When a Dy substitutional on Al (DyAl) in Al4AsSb3 (P-43m, No. 215) (in the growth environment that most promotes this defect) is calculated with r²SCAN+rVV10 with HSE06 band edges, the formation energy with Fermi level in mid gap is 2.15 eV. We ran r²SCAN with HSE06 band edges on a N substitutional on O (NO) in GeO6Se2 (P21/c, No. 14) (Wyckoff site 4e at 0.28, 0.16, 0.98, growth conditions giving the lowest defect formation energy) and found that its formation energy with Fermi level in mid gap is 3.83 eV.